Calculated properties

1. ordered InSe0.5S0.5 (space group #187): PBE+D3 atomic volume 29 A^3/atom
2. GaVCSn (space group #156): PBE atomic volume 18 A^3/atom